Simulation summary

crystal & symmetry & method & result \\
\hline
EuCu2Sn2 & C2/m & r²SCAN & abs(m_spin) on Eu (SOC) 6.76 Bohr magnetons \\
Sc3Zr3MnSb2 & P-62m & r²SCAN & abs(m_spin) on Sc (SOC) 0.22 Bohr magnetons; abs(m_spin) on Zr (SOC) 0.16 Bohr magnetons; abs(m_spin) on Mn (SOC) 3.27 Bohr magnetons; total spin magnetization with SOC 1.30 μB per formula unit \\
Pu2Rh3Ga & R-3m & r²SCAN & abs(m_spin) on Pu (SOC) 4.53 Bohr magnetons; abs(m_spin) on Rh (SOC) 0.16 Bohr magnetons; total spin magnetization with SOC 9.59 μB per formula unit \\
Ac2RuO6 & P2_1/c & r²SCAN & abs(m_spin) on Ru (SOC) 1.01 Bohr magnetons; total spin magnetization with SOC 1.99 μB per formula unit \\
Fr2NaFeF6 & Fm-3m & r2SCAN+U & abs(m_spin) on Fe (SOC) 4.10 Bohr magnetons \\
TlPb2OsO6 & P2_1/c & r²SCAN & abs(m_spin) on Os (SOC) 0.42 Bohr magnetons; total spin magnetization with SOC 0.88 μB per formula unit \\
Rb2BiNpS4 & P2/m & r2SCAN+rVV10 & abs(m_spin) on Np (SOC) 3.51 Bohr magnetons \\
TaMnPd14 & P4/mmm & r²SCAN & abs(m_spin) on Mn (SOC) 4.18 Bohr magnetons; total spin magnetization with SOC 5.15 μB per formula unit \\